Calculated properties

[r2SCAN+rVV10] Sr8Sb5I (I-4): bulk modulus = 34 GPa